Simulation summary

Q: What does r2SCAN give for a Ga atom (bonded to 4 O; 3.43 Å from the defect) at an O vacancy (charge 0; the missing O was bonded to 4 Ga; nearest metals Ga at 1.5 Å, Ga at 1.8 Å, Ga at 2.3 Å, Ga at 2.3 Å and Ga at 3.4 Å) in amorphous Ga2O3 (remark: not checked against measurements; a learned potential made the glass; with the core hole its sign may differ)?
A: The initial-state contribution to the Ga 1s binding energy shift from the average over Ga atoms in the defect-free film is -0.06 eV and the initial-state ΔBE(Ga 1s) vs. the same atom without the defect is -0.13 eV.

Q: What does r2SCAN give for a Ga atom (bonded to 4 O; 3.32 Å from the defect) at an O vacancy (charge +2; the missing O was bonded to 3 In; nearest metals In at 2.2 Å, In at 2.3 Å, In at 2.6 Å, Ga at 3.3 Å and Zn at 3.7 Å) in a-InGaZnO₄ at a low density of 4.75 g/cm³ (remark: not checked against measurements; a learned potential made the glass; includes a lasting rearrangement of the glass; without the cell's charged background, about 0.2 eV higher per unit of positive charge; with the core hole its sign may differ)?
A: The initial-state contribution to the Ga 1s binding energy shift from the average over Ga atoms in the defect-free film is -0.35 eV and the initial-state ΔBE(Ga 1s) vs. the same atom without the defect is -0.22 eV.